The complex formed by a Ca atom occupying an Al lattice site and a F atom occupying an O lattice site in corundum (alumina) (charge +1, spin 1/2, about C1 symmetry, nucleus: F with 2 Al at 1.83 to 1.99 Å and 1 Ca at 2.10 Å, part of the defect, 5.73 Å from the atom with the most spin) was studied in hybrid DFT (HSE06) (remark: in a test radical the isotropic part was over 25% off the all-electron value), where its principal fluorine-19 hyperfine coupling closest to zero equals 0.95 MHz, its middle-magnitude ¹⁹F HFC tensor principal component equals -1.46 MHz, its largest-magnitude principal value of the ¹⁹F hyperfine tensor equals -1.93 MHz and its core spin-polarization component of the ¹⁹F isotropic HFCC equals 0.04 MHz.
The band of the N-H stretch of weakly hydrogen-bonded NH bonded to three Ga (one mode per cell) at the reacting site before the step N-H* + HfCl4 → N-HfCl3* + HCl on (101̄0) face of GaN whose topmost Ga atoms each carry one NH₂ and whose topmost N atoms each carry one H (computational cell 1.0 nm² in area) was studied in rev-vdW-DF2, where its average length of the stretching bonds equals 1.037 Å.
the gas-phase reaction SiF₄ + CH₃CH(CH₃)OH → SiF₃OCH(CH₃)₂ + HF was studied in transition-state theory with Eckart tunneling on ωB97M-V//ωB97X-D3(BJ) (remark: this method missed its lab check on rates), where its log10 of the bimolecular rate constant in cm³/(molecule·s) at 100 °C (high-pressure limit) equals -24.1, its log10 of the bimolecular rate constant in cm³/(molecule·s) at 200 °C (high-pressure limit) equals -22.1, its log10 of the bimolecular rate constant in cm³/(molecule·s) at 300 °C (high-pressure limit) equals -20.8 and its log10 of the bimolecular rate constant in cm³/(molecule·s) at 400 °C (high-pressure limit) equals -19.8.
An O atom (bonded to 2 Hf at 2.00 to 2.26 Å and 2 Zr at 2.22 to 2.28 Å; 3.2 Å from the defect's centre; 2.4 Å into the orthorhombic Hf0.5Zr0.5O2 from the interface) at an O vacancy with added F (charge +1; 0.4 Å into the orthorhombic Hf0.5Zr0.5O2 from the interface) in a stack of amorphous SiO₂ with an orthorhombic Hf₀.₅Zr₀.₅O₂(100) overlayer was studied in r2SCAN ΔSCF on HSE06 geometries (remark: atoms' shifts narrowly missed their lab check; one small model of the interface; the alloy is an ordered stand-in), where its O 1s core-level binding-energy shift relative to the mean line inside the defect-free orthorhombic Hf₀.₅Zr₀.₅O₂ equals 0.67 eV.
the reaction Al(CH3CH(CH2)CH3)2(Me-amd)* → Al(CH3CH(CH2)CH3)2* + Me-amd* on Al-terminated NiAl(100) (Me-amd: N,N'-dimethylacetamidinate) was studied in rev-vdW-DF2, where its Al-N bond length in the transition state (breaking bond) equals 3.51 Å, its transition-state imaginary-mode wavenumber with immobile slab atoms, sign dropped equals 32 cm-1 and its ZPE difference between transition state and initial state equals -0.08 eV.
Within harmonic transition-state theory on RPBE//rev-vdW-DF2, the surface reaction Si₂H₆(ads) → 2 SiH₃(ads) on Si-terminated Mo₃Si(110) with 3.0 CO per nm² coadsorbed (slab area 1.35 × 10⁻¹⁴ cm² per cell) is found to have a log10 k_b (s⁻¹ per site, unit coverages) at 300 °C of 4.8 and a log₁₀ of the reaction probability per gas-surface collision at 300 °C, without blocking by the layer of -0.4.
Within HISS, the complex formed by a C atom occupying an As lattice site and an As-site vacancy in zinc blende gallium arsenide (M_tot = 0 μ_B at q = 0, M_tot = 1 μ_B at q = -1, metastable state at q = 0) (remark: one charge is never the lowest (negative U); this method missed its lab check) is found to have a (0/−) level relative to the valence band maximum of 1.36 eV and a (0/−) level's depth below the conduction band minimum of 0.36 eV.
Within r2SCAN+rVV10, the ligand transfer F* + Ga(NMe2)3 → NMe2* + GaF(NMe2)2, which hands NMe2 to a top Ga atom (originally bonded to 3 F and 2 O) on fluorinated β-Ga₂O₃ (010) surface with an F coverage of 11.6 nm⁻² (periodic surface cell, 1.37 nm² in area) (remark: the surface is metastable, as it has a lower form) is found to have a new N–Ga bond length in the product of 2.03 Å.
The complex formed by a Zr atom occupying an Al lattice site and an Al-site vacancy in wurtzite aluminum nitride (P6₃mc) (charge -1, spin 1/2, about C1 symmetry, nucleus: Al with 4 N at 1.88 to 1.90 Å, 4.6 Å from the atom with the most spin) was studied in PBEsol on HSE06 geometries, where its e²qQ/h of ²⁷Al equals 2.23 MHz and its spin density integrated over the atom's Voronoi cell equals 0.004 electrons.
zinc blende AlN co-doped with 12.5% Sr and 12.5% Si on the cation sites (zero external stress, random alloy modelled by one Al₃₆Sr₆Si₆N₄₈ SQS) was studied in DFT (LDA) (remark: not checked against measurements), where its energy difference from the wurtzite phase, E − E_wurtzite equals 27.4 meV per formula unit.
interstitial H in amorphous InGaZnO4 (168-atom sample no. 8, Fermi level at the conduction band minimum, against ½H2) was studied in HISS (remark: a learned potential made the glass; not checked against measurements), where its energy of formation at the most favourable site (charge -1, only the hydride included at -1) equals 0.45 eV.
A Zn atom (neighbours O at 1.90, 1.90 and 1.94 Å; H at 1.84 Å; nearest metal Ga at 2.92 Å; 1.84 Å from the defect) at an O vacancy holding two H (charge +2; as one H on metal and a hydroxyl; the missing O was bonded to 1 In and 2 Zn; nearest metals Zn at 1.9 Å, Zn at 2.0 Å, In at 2.1 Å, In at 3.3 Å and Ga at 3.4 Å) in amorphous In-Ga-Zn oxide (In:Ga:Zn = 3:1:2) was studied in DFT (r2SCAN) (remark: such values missed their lab check; a learned potential made the glass; the sign means little, as η is near 1), where its QCC C_Q for Zn-67 equals 23.1 MHz and its electric-field-gradient (EFG) asymmetry η equals 0.94.
Within LAK ΔSCF on r2SCAN geometries, an added F atom (bonded to 2 Mo at 2.14 Å with an angle of 81°; 1.7 Å into the amorphous SiO2 from the electrode's outer plane) at interstitial F (1.7 Å into the amorphous SiO2 from the electrode's outer plane) in a stack of Mo(110)/a-SiO₂/Mo(110) stack with 1.8 extra O atoms per nm² (remark: atoms' shifts narrowly missed their lab check; one small model of the interface; the stack has a lower, rebuilt form; the oxide's binding energies are probably too high) is found to have a Fermi-level-referenced F 1s binding energy (calibrated with one measured line) of 683.96 eV.
C2H5 adsorbed on Rh(111) precovered with 1.9 (Cp) per nm² (1.57 nm² cell) was studied in RPBE//rev-vdW-DF2 (remark: the same calculation in rev-vdW-DF2 missed its lab check on clean surfaces; the clean surface's cell may differ in width), where its change in adsorption energy relative to the clean surface (positive = weaker binding) equals 0.08 eV.
A C atom occupying an O lattice site in bixbyite indium oxide (M_tot = 1 μ_B at q = +3, M_tot = 0 μ_B at q = +2) was studied in DD-r2SCAN + one-dimensional multiphonon theory with HSE06 coupling (remark: it has rearranged away from the named sites; a lower state was found; one charge is never the lowest (negative U); from an extrapolated curve; near or past the s-wave limit, so it only shows fast capture; such values missed their lab check badly, and real capture can be far faster), where its electron capture cross-section σ_n at room temperature via direct multiphonon emission, defect charge q = +3 before capture equals 1e-12 cm².
A Ti-site vacancy in rutile titanium dioxide (P4₂/mnm) (M_tot = 1 μ_B at q = -1, M_tot = 0 μ_B at q = -2, metastable state at q = -2) was studied in HISS (remark: one charge is never the lowest (negative U); depends on the cell's size; such values missed their lab check), where its vertical photoluminescence energy for electron capture at charge -1 equals 0.18 eV and its vertical photoionisation energy for electron release from charge state -2 equals 3.69 eV.
Within rev-vdW-DF2, H adatom on Ru(0001) already carrying 4.9 C₂H₅ species/nm² (slab area 1.02 × 10⁻¹⁴ cm² per cell) (remark: the layer has a lower arrangement that the search missed; the search may have missed a lower arrangement of the layer) is found to have a sum of net atomic Bader charges over the adsorbate of -0.26 e, a work-function difference between the surface with and without the adsorbate of 0.04 eV and a highest harmonic vibrational frequency of the adsorbate of 1106 cm-1.
A C atom (in a molecule with no bond to the surface; bonded to 3 H and C; one of 3 alike) of intact adsorbed PEt3 on α-cristobalite SiO2(101) with 4.9 single silanols per nm² (coverage 0.61 per nm²) was studied in r2SCAN on r2SCAN+rVV10 geometries, where its ground-state partial charge on C from Bader analysis equals 0.07 e, its Bader charge of C with the core hole (hole charge included) equals -1.07 e, its adsorbate's uptake of Bader electrons in response to core ionisation (overstates the charge transfer) equals 0.07 and its highest minus lowest initial-state C 1s core-level shift (CLS) among like atoms equals 0.10 eV.
Within RPBE, a dangling bond of O3≡Si• type near the Si(001)/SiO₂ interface (3.1 Å into the amorphous SiO2 from interface 1, total charge 0, reaction: Si-H + H2O → Si-OH + H2) (remark: one path at one site in one model; not checked against measurements) is found to have an initial state (IS) energy with the noninteracting neutral passivated defect and H₂O gas molecule as the reference of -0.05 eV, an energy of the activated complex (ref. charge-neutral passivated site alone and free H₂O) of 1.74 eV and an energy of the final configuration relative to an isolated uncharged passivated centre and one H₂O molecule in vacuum of -0.52 eV.
Within HSE06 on r2SCAN geometries, an O atom (bonded to 2 Ga and 1 Zn at 1.81 to 1.95 Å) (the higher in coupling of 2 such) in amorphous Ga-Zn mixed oxide with a molar Ga-to-Zn ratio of 1:1 (pristine, quenched model 7) (remark: such values missed their lab check; a learned potential made the glass) is found to have an oxygen-17 quadrupolar coupling C_Q of 5.44 MHz.
the aqueous conversion of [TiF4(OH)(H2O)]²⁻ (octahedral, doublet) to [TiF4(OH)]²⁻ (trigonal bipyramidal, doublet) (balanced by liquid water) was studied in LC-ωPBE-D3(BJ)/SMD//B3LYP-D4 with no outer waters (remark: not checked against measurements), where its change in standard Gibbs free energy at 25 °C equals -5.4 kJ mol⁻¹.
Within DFT (r2SCAN), InGaZnO4 (R3m) with Sb on 6.25% of the Ga sites (7.7×10²⁰ cm⁻³) (crystal with Ga and Zn in separate layers, periodic array of neutral dopants, at the undoped r2SCAN lattice, site symmetry 3m, no spin-orbit coupling) (remark: not checked against measurements; another form is close in energy, and other methods may prefer it) is found to have a calculated centre of gravity of the impurity band in the band gap above the top of the valence band of 1.57 eV, a calculated lower edge of the impurity band (IB) in the bandgap relative to E_V of 1.20 eV, a calculated maximum energy of the in-gap impurity band (IB), referenced to E_v of 1.65 eV, a degree of filling of the impurity band in the forbidden gap of 100 %, a Sb site-projected character of the impurity band (IB) within the bandgap of 28 % and a proportion of the impurity-induced gap states on the antimony atom's nearest neighbours of 44 %.
Within r2SCAN+rVV10 with PBEsol's Born charges and ε∞, the 8-formula-unit perovskite SrTiO₃ cell containing 2 Na in place of Sr and 1 vacant O site (stress-free P1 cell, most stable ordering found, pseudocubic frame with a ≤ b ≤ c, single-domain state at 0 K, strain held fixed) (remark: this method missed its lab check; seems to include a switch that may be irreversible; the cell is polar, so this may be a frozen ferroelectric's response; its symmetry isn't settled; omits the quantum motion that keeps real SrTiO3 non-polar) is found to have a relative permittivity ε_r in the a direction from the D–E chord between ±1 MV/cm of 186, a dielectric polarisation induced along a by a 1 MV cm⁻¹ field in the lower-permittivity sense of 13.96 μC/cm2 and a dielectric energy density under 1 MV/cm applied in the less polarizable sense along a of 5.31 J/cm³.
ZnSe (F-43m) with a substitutional copper concentration of 1.4×10²¹ cm⁻³ (6.25% of the zinc sublattice) (periodic dopants in charge state q = 0, undoped lattice parameters from r2SCAN, w/o SOC) was studied in LAK on r2SCAN geometries (remark: not checked against measurements; its carriers are neither clearly free nor bound; the valence band edge is ill-defined), where its calculated mean energy of the minority-spin Cu d level in the gap (above the valence band edge) equals 0.070 eV, its calculated bottom of the minority-spin Cu d level in the gap (above the valence band edge) equals -0.12 eV, its calculated top of the minority-spin Cu d level in the gap (above the valence band edge) equals 0.340 eV, its filling of the minority-spin Cu d level in the gap equals 75 % and its share on Cu of the minority-spin Cu d level in the gap equals 52 %.